{"compound": "NbRuMo₄", "space_group": "#35", "method": "PBEsol+SOC", "average DOS within approximately ±0.2 eV of the Fermi level [states/eV per atom]": 0.977, "largest local magnetic moment (spin contribution) [μB]": 0.379, "maximum absolute m_orb over all atomic sites [μB]": 0.017}
{"compound": "Rh₃PdGa₂", "space_group": "#164", "method": "HSE06", "average DOS within approximately ±0.2 eV of the Fermi level [states/eV per atom]": 0.481}
{"compound": "ZrVCu₂Ge₄", "space_group": "#99", "system": "on the lattice of NbVCu2Ge4", "method": "PBEsol", "average DOS within approximately ±0.2 eV of the Fermi level [states/eV per atom]": 0.273}
{"compound": "Ti₂SbP", "space_group": "#194", "system": "on the lattice of Zr2SbP", "method": "LDA", "average DOS within approximately ±0.2 eV of the Fermi level [states/eV per atom]": 0.500}
{"compound": "LuIn₂Al", "space_group": "#123", "method": "r²SCAN", "average DOS within approximately ±0.2 eV of the Fermi level [states/eV per atom]": 0.413, "orientationally averaged unscreened plasma frequency [eV]": 6.496, "bare in-plane plasma frequency ωp,ab [eV]": 6.656, "Drude ħω_p (c-axis component) [eV]": 6.162, "orientationally averaged ρλ figure of merit [10⁻¹⁶ Ω m²]": 11.32, "in-plane ρ0 × λ (⊥ c) [10⁻¹⁶ Ω m²]": 10.74}
{"compound": "PtRhB2", "space_group": "I-4m2", "system": "at 4.5 GPa", "method": "AM05", "average DOS within approximately ±0.2 eV of the Fermi level [states/eV per atom]": 0.485, "mean Fermi speed [10⁵ m/s]": 4.726}
{"compound": "VPt3", "space_group": "Pm-3m", "method": "r2SCAN+SOC", "average DOS within approximately ±0.2 eV of the Fermi level [states/eV per atom]": 0.937, "largest local magnetic moment (spin contribution) [μB]": 1.681, "maximum absolute m_orb over all atomic sites [μB]": 0.051, "expt.": "VPt3 (phase not stated): ordered moment 1 μB (for V, 1.7 K, atomically ordered)"}
{"compound": "Nb2WTiSi4", "space_group": "Pmm2", "method": "LDA", "average DOS within approximately ±0.2 eV of the Fermi level [states/eV per atom]": 0.504}
{"compound": "AuBiIn", "space_group": "F-43m", "method": "rSCAN", "average DOS within approximately ±0.2 eV of the Fermi level [states/eV per atom]": 0.582, "mean Fermi speed [10⁵ m/s]": 8.343}
{"compound": "HgMn₃STe₃", "space_group": "#38", "system": "on the lattice of HgZn3STe3", "method": "r²SCAN", "average DOS within approximately ±0.2 eV of the Fermi level [states/eV per atom]": 0.076, "spin polarisation in the vicinity of the Fermi level [%]": 34.53, "largest local magnetic moment (spin contribution) [μB]": 4.498}
{"compound": "Al5N2P2As", "space_group": "R3m", "system": "-3% uniaxial strain along [1-100]", "method": "r²SCAN", "average DOS within approximately ±0.2 eV of the Fermi level [states/eV per atom]": 0.034, "energy relative to the unstrained structure [meV per atom]": 6.445, "stress along the uniaxial loading direction (positive for tension) [GPa]": -4.235}
{"compound": "Hf₂PdAl₃", "space_group": "#166", "system": "on the lattice of Hf2NiAl3", "method": "HSE06", "average DOS within approximately ±0.2 eV of the Fermi level [states/eV per atom]": 0.485}
{"compound": "MgScSe2", "space_group": "R-3m", "method": "SCAN", "average DOS within approximately ±0.2 eV of the Fermi level [states/eV per atom]": 0.522, "mean Fermi speed [10⁵ m/s]": 3.854}
{"compound": "WPt₃", "space_group": "#47", "method": "SCAN", "average DOS within approximately ±0.2 eV of the Fermi level [states/eV per atom]": 0.600, "mean Fermi speed [10⁵ m/s]": 6.138}
{"compound": "YRh₂NiB", "space_group": "#123", "system": "+2% uniaxial strain along [100], other dimensions held", "method": "r²SCAN", "average DOS within approximately ±0.2 eV of the Fermi level [states/eV per atom]": 0.062, "energy relative to the unstrained structure [meV per atom]": 5.669, "stress along the uniaxial loading direction (positive for tension) [GPa]": 6.363}
{"compound": "Co₂PtNi", "space_group": "#139", "system": "-1% biaxial strain in the (100) plane", "method": "r²SCAN", "average DOS within approximately ±0.2 eV of the Fermi level [states/eV per atom]": 0.730, "mean Fermi speed [10⁵ m/s]": 4.280, "spin polarisation in the vicinity of the Fermi level [%]": -62.43, "largest local magnetic moment (spin contribution) [μB]": 2.066, "energy relative to the unstrained structure [meV per atom]": 1.655, "mean in-plane stress σ∥ (positive = tensile) [GPa]": -2.066}
{"compound": "γ-molybdenum monocarbide", "system": "-2% biaxial strain in the (0001) plane", "method": "HSE03", "average DOS within approximately ±0.2 eV of the Fermi level [states/eV per atom]": 0.161, "mean Fermi speed [10⁵ m/s]": 6.279, "energy relative to the unstrained structure [meV per atom]": 23.43, "mean in-plane stress σ∥ (positive = tensile) [GPa]": -19.20}
{"compound": "In4Te3", "space_group": "R-3m", "method": "HSE06", "average DOS within approximately ±0.2 eV of the Fermi level [states/eV per atom]": 0.434}
{"compound": "Ti₃Si₅", "space_group": "#189", "system": "on the lattice of Sc3Si5", "method": "LDA", "average DOS within approximately ±0.2 eV of the Fermi level [states/eV per atom]": 0.737}
{"compound": "PbSi3C6", "space_group": "Cm", "system": "at 10 GPa", "method": "HSE06", "average DOS within approximately ±0.2 eV of the Fermi level [states/eV per atom]": 0.108}
{"compound": "HfSe", "space_group": "#187", "method": "LDA", "average DOS within approximately ±0.2 eV of the Fermi level [states/eV per atom]": 0.075}
{"compound": "Ni3Si", "space_group": "I4/mmm", "method": "LDA", "average DOS within approximately ±0.2 eV of the Fermi level [states/eV per atom]": 0.615, "mean Fermi speed [10⁵ m/s]": 3.759}
{"compound": "WAl5", "space_group": "R32", "system": "+3.6% uniaxial strain along [1-100], other dimensions held", "method": "LDA (VWN)", "average DOS within approximately ±0.2 eV of the Fermi level [states/eV per atom]": 0.263}
{"compound": "AlSc₂Hf", "space_group": "#123", "method": "WC", "average DOS within approximately ±0.2 eV of the Fermi level [states/eV per atom]": 0.911, "mean Fermi speed [10⁵ m/s]": 2.965}